Simulation summary

According to HSE06@PBE, a sheet of Sb3GaSe4Te2 (-0.5% biaxial strain in its plane) (remark: doubtful: the k-points may have missed a band edge, or a crossing of bands) has an ionization potential of 5.4 eV.
According to DFT-PBEsol, FeCoPtNi (space group Pmmm) (-1.5% uniaxial strain along [010], other dimensions held) (remark: doubtful) has an energy relative to the unstrained cell of 2.923 meV/atom.